DFT results

LAK on r²SCAN geometries gives a Zn atom (bonded to 4 O at 1.82 to 2.00 Å) in amorphous InGaZnO_x (In/Ga/Zn molar ratio 3/1/1) (quenched sample no. 6, free of defects) (remark: such values missed their lab check; a learned potential made the glass) a quadrupole coupling C_Q of ⁶⁷Zn of -26.2 MHz.

rev-vdW-DF2 gives NiCl₂_ad on the NiAl(110) facet terminated by both Al and Ni and already bearing C₂H₅ at a surface density of 5.3 nm⁻² (0.94 nm² of surface per periodic cell) (remark: the layer rearranges into a lower form than its reference) a net Bader charge on the adsorbate of -1.33 e, a work function change on adsorption of 0.00 eV and a highest harmonic wavenumber of the adsorbate of 383 cm-1.

HSE06-D3(BJ)//r²SCAN+rVV10 predicts that the reaction O-B(NMe2)2* + H2O → O-B(NMe2)(OH)* + HNMe2 (co-reactant's ligand exchange; following O-H* + B(NMe2)3 → O-B(NMe2)2* + HNMe2; the grafted B is bonded to one O of the surface) on α-cristobalite SiO2(101) with 4.9 single silanols per nm² (1.63 nm² cell) (remark: r2SCAN+rVV10 missed its lab check on barriers; a lower path may exist) has an activation barrier (from the adsorbed state) of 0.98 eV, a transition-state energy (relative to the separated reactants) of 0.24 eV and a reverse barrier (from the adsorbed products) of 1.10 eV.

PBEsol on HSE06 geometries predicts that O on P's site next to Si on Ga's site in zinc-blende GaP (space group F-43m) (charge +1, spin 1/2, about Cs symmetry, nucleus: Si with 1 O at 1.64 Å and 3 P at 2.27 to 2.34 Å, part of the defect, 3.9 Å from the atom with the most spin) (remark: this charge is never the stable one; the isotropic part lacks core polarization) has an isotropic ²⁹Si hyperfine coupling a of -15.6 MHz and an axial ²⁹Si hyperfine coupling b (A∥ = a + 2b) of -2.59 MHz.